{"compound": "triclinic Zn15CrHf16O48", "space_group": "#1", "method": "r2SCAN meta-GGA", "remark": "the magnetic order is undecided", "net spin moment [Bohr magnetons per atom]": 0.1}